Computed values

Q: What does r²SCAN give for rhombohedral Ag₄GeP₁₀ in R3m, no. 160 (remark: without LO-TO splitting)?
A: The highest phonon wavenumber at q = 0 (without LO–TO splitting) is 495 1/cm.

Q: What does r²SCAN give for hexagonal Y₄SrSi₃O₁₃ in P6₃, no. 173 (remark: has imaginary modes; without LO-TO splitting)?
A: The highest phonon wavenumber at q = 0 (without LO–TO splitting) is 1030 1/cm.